Computed values

| Crystal | Symmetry | System | Theory | Defect formation energy [eV] |
|---|---|---|---|---|
| triclinic Al₃NiY₃ | P1̄ | neutral Ni interstitial (Niᵢ), 28-atom supercell, elemental reference states | MACE-MPA-0 (machine-learned potential) | -0.07 |